With PBEsol ΔSCF on r²SCAN+rVV10 geometries, we obtain for a surface Al atom (bonded to 3 O, and to O of the adsorbate; 0.3 Å above the adsorbate-free surface's top heavy atom) beside intact adsorbed acetone on bare α-Al2O3(0001) (coverage 0.73 per nm²) (remark: its calibration, in a metal, may not carry over) an Al 2p3/2 BE (vs. E$_{vac}$ of the adsorbate-free surface, one-point calibration to experiment) of 78.37 eV.